crystal  symmetry  system  functional  result
Mo5N9  P-6m2  -  r²SCAN  bulk modulus K 352 GPa
HfRh  Cmcm  -  r²SCAN  shear elastic modulus 34 GPa; Young's modulus 95 GPa
GaAlF6  Fm-3m  -  HSE06  calculated Eg^dir 8.51 eV; calculated Eg (with SOC) 8.50 eV
CsCa3Pt  P21/c  (100) surface  r²SCAN  surface energy σ 0.07 J/m^2
BiBO3  P212121  -  HSEsol  calculated Eg^dir 4.90 eV; density 7.02 g/cc; E_hull (compound itself excluded from the hull) 37 meV/atom
Mg3In2SnTe8  P-4  -  r²SCAN+rVV10  volume per atom 35.3 Å³ per atom
MgSi2B12  Pnma  -  derived from HSE06, and from the study of doping limits (r²SCAN, against HSE06's band edges)  energy difference between the n-type and p-type doping limits 2.01 eV
Pt11Ge6 (001) surface  P-4m2  -  GGA-PBEsol  surface energy σ 0.92 J/m^2
KNaTe  Pnma  -  r²SCAN+rVV10  magnetic moment 0.00 Bohr magnetons per atom
NiPt4  R-3m  -  r²SCAN  formation enthalpy -0.07 eV/atom
GeSe  Pmmn  -  r²SCAN+rVV10  shear elastic modulus 10 GPa; Young's modulus 27 GPa
Ba5As3O  I4/mcm  -  r²SCAN+rVV10  highest magnetic moment on any atom 0.26 μB; volume magnetization μ0M 0.00 T; min(E_non-FM) − EFM -5 meV per magnetic atom
Zr3Pd4P3  Pnma  (401) surface  r²SCAN  surface energy σ 1.76 J/m^2
Na2SeS (0001) surface  P-6m2  -  r²SCAN+rVV10  surface energy σ 0.48 J/m^2
RbAgZrTe2S  P21/m  -  r²SCAN  volume per atom 29.7 Å³ per atom
SrPd3Se4  Pm-3n  -  r²SCAN  magnetic moment 0.00 Bohr magnetons per atom